We ran PBEsol at r²SCAN's lattice on an O interstitial defect paired with a substitutional B impurity (O_i–B_Si) in Si (silicon) (charge -1, C1 but nearly Cs symmetry) and found that its mean O–Si distance over 2 neighbors of the defect O atom in a 64-site cell with one k-point is 1.635 Å and its mean B–Si distance over 4 neighbors of the defect B atom in a 64-site cell with one k-point is 2.060 Å.